At the r²SCAN+rVV10 level, Sn₂NaSb₂ (R-3m) shows a resistivity times mean free path along worst axis of 34.3 ×10⁻¹⁶ Ω m².

At the r²SCAN level, Ga₃IrHf₃ (Cmcm) shows a resistivity times mean free path along worst axis of 30.2 ×10⁻¹⁶ Ω m².